With r2SCAN meta-GGA, we obtain for MgAu5In2 in I4/mmm, no. 139 an unscreened free-electron (Drude) plasma energy of 7.52 eV, a minimum unscreened ħω_p over polarizations of 6.65 eV, a negative of the ratio of the real to the imaginary part of the permittivity at 633 nm of 1.3, a solar absorptivity of the opaque material of 19 %, a T_lum (film thickness 10 nm) of 22 % and a width of the hyperbolic region of 0.00 eV. Calculations on Rh3Zn7 in C2/m, no. 12 with r2SCAN meta-GGA yield an unscreened free-electron (Drude) plasma energy of 4.87 eV, a minimum unscreened ħω_p over polarizations of 3.86 eV, a lowest plasmon frequency of 15.03 eV, a negative of the ratio of the real to the imaginary part of the permittivity at 633 nm of 0.29, a solar absorptivity of the opaque material of 42 % and a T_lum (film thickness 10 nm) of 34 %. Calculations on Ba2MgAu4Sn3 in P-4m2, no. 115 with r2SCAN meta-GGA yield an unscreened free-electron (Drude) plasma energy of 4.24 eV, a minimum unscreened ħω_p over polarizations of 3.71 eV, a lowest plasmon frequency of 10.67 eV, a negative of the ratio of the real to the imaginary part of the permittivity at 633 nm of 0.01, a solar absorptivity of the opaque material of 42 % and a T_lum (film thickness 10 nm) of 25 %. Calculations on Ni5As4 in C2/m, no. 12 with r2SCAN meta-GGA yield an unscreened free-electron (Drude) plasma energy of 3.94 eV, a minimum unscreened ħω_p over polarizations of 3.21 eV, a lowest plasmon frequency of 19.62 eV, a negative of the ratio of the real to the imaginary part of the permittivity at 633 nm of 0.42, a solar absorptivity of the opaque material of 37 % and a T_lum (film thickness 10 nm) of 29 %. Calculations on Cu3GeS4 in Pmn21, no. 31 with r2SCAN meta-GGA yield an unscreened free-electron (Drude) plasma energy of 2.32 eV, a minimum unscreened ħω_p over polarizations of 2.06 eV, a lowest plasmon frequency of 1.20 eV, a transparency window width above the plasmon energy of 0.94 eV, a solar absorptivity of the opaque material of 71 % and a T_lum (film thickness 10 nm) of 74 %. Calculations on NiCu in Pmmn with r2SCAN meta-GGA yield an unscreened free-electron (Drude) plasma energy of 5.68 eV, a minimum unscreened ħω_p over polarizations of 5.36 eV, a negative of the ratio of the real to the imaginary part of the permittivity at 633 nm of 0.53, a solar absorptivity of the opaque material of 31 %, a T_lum (film thickness 10 nm) of 24 % and an interband ε_2 averaged over 800–2500 nm of 38. Calculations on MgZr3Zn2 in P4/mmm, no. 123 with r2SCAN meta-GGA yield an unscreened free-electron (Drude) plasma energy of 2.06 eV, a lowest plasmon frequency of 14.77 eV, a solar absorptivity of the opaque material of 43 %, a T_lum (film thickness 10 nm) of 17 %, a width of the hyperbolic region of 0.00 eV and an interband ε_2 averaged over 800–2500 nm of 32. With r2SCAN meta-GGA, we obtain for Ir2CoGa in P4/mmm, no. 123 an unscreened free-electron (Drude) plasma energy of 4.72 eV, a minimum unscreened ħω_p over polarizations of 4.17 eV, a lowest plasmon frequency of 20.99 eV, a solar absorptivity of the opaque material of 44 %, a T_lum (film thickness 10 nm) of 17 % and a width of the hyperbolic region of 0.00 eV.